Calculated properties

Task: estimate the r2SCAN result for the (012) surface of ZrTi3CrMn3Fe4 (Pm).
Answer: surface energy 2.36 J/m^2

Q: What does r2SCAN give for the (10-11) surface plane of Hf4VC3P2 (P-3m1)?
A: The surface energy is 2.20 J/m^2.

Task: estimate the r2SCAN result for the (100) surface plane of Pt2MnAl (I4/mmm).
Answer: surface energy 1.29 J/m^2

Q: What does r2SCAN give for the (100) surface plane of Cr3GaC (Pm-3m)?
A: The surface energy is 1.72 J/m^2.

Task: estimate the r2SCAN result for the (011) surface plane of Y3BO3N2 (Pmmm) (remark: may be polar).
Answer: surface energy 1.25 J/m^2

Q: What does r2SCAN give for the (112) surface of V2Mn3C3 (C2/m)?
A: The surface energy is 1.55 J/m^2.

Q: What does r2SCAN give for the (100) surface plane of Zn5Fe5GaGeS16 (P1) (remark: may be polar)?
A: The surface energy is 0.54 J/m^2.

Q: What does r2SCAN give for the (100) surface of LaNiSb (F-43m) (no spin) (remark: may be polar)?
A: The surface energy is 0.89 J/m^2.

Q: What does r2SCAN give for the (0001) surface plane of Al6WO12 (R32)?
A: The surface energy is 1.28 J/m^2.

Q: What does r2SCAN give for the (110) surface of NaSrNbVO6 (I4122)?
A: The surface energy is 1.03 J/m^2.

Q: What does r2SCAN give for the (11-20) surface plane of Nb2MnFe3 (P6_3/mmc)?
A: The surface energy is 2.62 J/m^2.

Task: estimate the r2SCAN result for the (0001) surface plane of Fe6BeSi (P-6m2).
Answer: surface energy 2.16 J/m^2

Task: estimate the r2SCAN+rVV10 result for the (01-15) surface plane of Ga2SnTe (R3m).
Answer: surface energy 0.54 J/m^2

Task: estimate the r2SCAN result for the (100) surface plane of Tb2Er2Fe2NiCuC4 (P-4m2).
Answer: surface energy 2.07 J/m^2

Q: What does r2SCAN give for the (12-32) surface plane of V2Cr2GaAl (P3m1)?
A: The surface energy is 2.26 J/m^2.

Task: estimate the r2SCAN result for the (111) surface plane of Pb2HfReO6 (C2/m).
Answer: surface energy 0.97 J/m^2